Calculated properties

* vacuum-separated ZrO2 (010) slab containing 6 cation planes and constructed from the non-centrosymmetric orthorhombic structure (space group Pca2_1), spontaneous polarization along c, 2×1 cell, bare surfaces, 1 Zr replaced by Ti per 54 Å² cell, dopants in the outermost cation plane: PBEsol on r²SCAN+rVV10 geometries (remark: not checked against measurements) dopant solution energy (rutile TiO2 consumed, monoclinic ZrO2 formed) -0.507 eV per Ti, E_vac offset change vs. undoped film (dopant-side face − far face) -0.12 eV